Simulation summary

Ni in Fm-3m, no. 225, (110) slab, 12.2 Å slab
functional: DFT-PBEsol
average nearest-neighbor distance: 2.398 angstrom
height difference between the highest and lowest nuclei in the film: 10.83 angstrom
minimum nearest-neighbour distance: 2.362 angstrom

FeSb₂ in Pnnm, no. 58, (010) slab, 12.9 Å slab
functional: DFT-PBEsol
remark: doubtful
average nearest-neighbor distance: 2.523 angstrom
height difference between the highest and lowest nuclei in the film: 11.71 angstrom
minimum nearest-neighbour distance: 2.508 angstrom

Ta₄Co₂PdSe₁₂ in C2/m, no. 12, 2D form, layer count 1
functional: r2SCAN+D3(BJ)
average nearest-neighbor distance: 2.448 angstrom
z_max − z_min of the atomic positions: 5.297 angstrom
a-axis length: 3.404 angstrom
b-axis length: 36.21 angstrom

Ga₂InTe₃ in C2/m, no. 12, 2D form, 2-layer stack
functional: HSE06+D3
average nearest-neighbor distance: 2.617 angstrom
z_max − z_min of the atomic positions: 13.62 angstrom
average layer spacing d_avg: 7.861 angstrom

CoRu₂Sc₃, (110) surface slab, film thickness ~9 Å, {110}-oriented with respect to the parent cubic axes, Mg in place of the outermost Co
functional: DFT-PBEsol
average nearest-neighbor distance: 2.658 angstrom
z_max − z_min of the atomic positions: 8.772 angstrom
dNN between a substituted site and the rest of the film: 3.015 angstrom

MoPd7 in I4/mmm, (100) surface, 3.9 Å film
functional: DFT-r2SCAN
average nearest-neighbor distance: 2.559 angstrom
height difference between the highest and lowest nuclei in the film: 3.214 angstrom
minimum nearest-neighbour distance: 2.429 angstrom

WBaN₃ in C2/m, no. 12, (110) slab, 14.9 Å slab
functional: DFT-HSE06
average nearest-neighbor distance: 1.890 angstrom
height difference between the highest and lowest nuclei in the film: 14.02 angstrom
minimum nearest-neighbour distance: 1.313 angstrom

Al₃PdCa₂ in P6₃/mmc, no. 194, (10-10) slab, 4.8 Å slab
functional: DFT-r2SCAN
average nearest-neighbor distance: 2.847 angstrom
height difference between the highest and lowest nuclei in the film: 3.655 angstrom
minimum nearest-neighbour distance: 2.649 angstrom

ZnTi₂N in Cmcm, no. 63, (001) slab, 4.1 Å slab
functional: DFT-r2SCAN
average nearest-neighbor distance: 2.193 angstrom
height difference between the highest and lowest nuclei in the film: 2.339 angstrom
minimum nearest-neighbour distance: 2.054 angstrom

Ni₃CoFe in R3m, no. 160, (11-20) slab, 4.9 Å slab
functional: DFT-PBEsol
average nearest-neighbor distance: 2.367 angstrom
height difference between the highest and lowest nuclei in the film: 3.660 angstrom
minimum nearest-neighbour distance: 2.348 angstrom

Hf3MnN in Cmcm, (110) surface, 9.3 Å film
functional: DFT-r2SCAN
remark: doubtful
average nearest-neighbor distance: 2.288 angstrom
height difference between the highest and lowest nuclei in the film: 8.433 angstrom
minimum nearest-neighbour distance: 2.113 angstrom

Cd2ZnSe3 in Cmc21, (110) surface, 4.1 Å film
functional: DFT-HSE06
average nearest-neighbor distance: 2.481 angstrom
height difference between the highest and lowest nuclei in the film: 3.384 angstrom
minimum nearest-neighbour distance: 2.384 angstrom

SiAsS in P-1, no. 2, 2D form, 4-layer stack
functional: HSE06+D3
average nearest-neighbor distance: 2.226 angstrom

Cu₃Ag₇ in P4/mmm, no. 123, (101) slab, 8.5 Å slab
functional: DFT-r2SCAN
average nearest-neighbor distance: 2.668 angstrom
height difference between the highest and lowest nuclei in the film: 7.625 angstrom
minimum nearest-neighbour distance: 2.412 angstrom

Hf6ZnSn2, (10-10) film, about 13 Å thick (on the ordered crystal's own axes), with In for the outermost Sn
functional: DFT-PBEsol
average nearest-neighbor distance: 2.807 angstrom
z_max − z_min of the atomic positions: 11.44 angstrom
dNN between a substituted site and the rest of the film: 2.972 angstrom

SrRhGa in P4/nmm, (101) surface, 3.7 Å film
functional: DFT-r2SCAN
average nearest-neighbor distance: 2.625 angstrom
height difference between the highest and lowest nuclei in the film: 3.113 angstrom
minimum nearest-neighbour distance: 2.424 angstrom

NbV4Mn5 in P4/mmm, (101) surface, 5.6 Å film
functional: DFT-r2SCAN
average nearest-neighbor distance: 2.289 angstrom
height difference between the highest and lowest nuclei in the film: 4.769 angstrom
minimum nearest-neighbour distance: 2.192 angstrom

ordered Sr₀.₈Ca₀.₂O in I4/m, no. 87, (110) slab, 22.6 Å slab
functional: DFT-HSE06
average nearest-neighbor distance: 2.450 angstrom
height difference between the highest and lowest nuclei in the film: 21.40 angstrom
minimum nearest-neighbour distance: 2.293 angstrom

Mg3La2Zn3 in R3m, (11-20) surface, 7.5 Å film
functional: DFT-r2SCAN
average nearest-neighbor distance: 2.989 angstrom
height difference between the highest and lowest nuclei in the film: 6.194 angstrom
minimum nearest-neighbour distance: 2.935 angstrom

Ni₃Pd₄TiGe₄ in P-42m, no. 111, (001) slab, 12.8 Å slab
functional: DFT-PBEsol
average nearest-neighbor distance: 2.443 angstrom
height difference between the highest and lowest nuclei in the film: 10.42 angstrom
minimum nearest-neighbour distance: 2.350 angstrom

FeIr2Pt, (100) film, about 8 Å thick, with Mn for the outermost Fe
functional: DFT-PBEsol
average nearest-neighbor distance: 2.595 angstrom
z_max − z_min of the atomic positions: 5.799 angstrom
dNN between a substituted site and the rest of the film: 2.653 angstrom

NbLi₂F₆ in P-31m, no. 162, (10-10) slab, 12.8 Å slab
functional: DFT-r2SCAN
average nearest-neighbor distance: 1.949 angstrom
height difference between the highest and lowest nuclei in the film: 11.25 angstrom
minimum nearest-neighbour distance: 1.852 angstrom

Pd₃Mo₂ in I4/mmm, no. 139, (001) slab, 9.9 Å slab
functional: DFT-r2SCAN
average nearest-neighbor distance: 2.707 angstrom
height difference between the highest and lowest nuclei in the film: 7.851 angstrom
minimum nearest-neighbour distance: 2.700 angstrom

Mg₂BaO₃ in Immm, no. 71, (100) slab, 3.5 Å slab
functional: DFT-HSE06
average nearest-neighbor distance: 2.018 angstrom
height difference between the highest and lowest nuclei in the film: 1.687 angstrom
minimum nearest-neighbour distance: 1.924 angstrom